DFT results

Tl5BiSe4 (100) (space group C2/m, no. 12), 8.4 Å thick layer; TASK; electron affinity (EA) 2.38 eV
HfPd3Al2 (10-10) (space group P-3m1, no. 164), 11.5 Å thick layer; N12; DOS within ~0.2 eV of EF 0.514 states/eV per atom